## B4NP2As (Pmm2)
rev-vdW-DF2 results
calculated band gap: 0.00 eV

## NaTlBr2Cl2 (Cm)
B1WC results
calculated band gap: 2.86 eV